Calculated properties

1. ZnBeGe$_2$As$_4$ in I$\bar{4}$2m, #121: PET-OMAD-S (machine-learned potential) ΔE$_f$ -0.14 eV per atom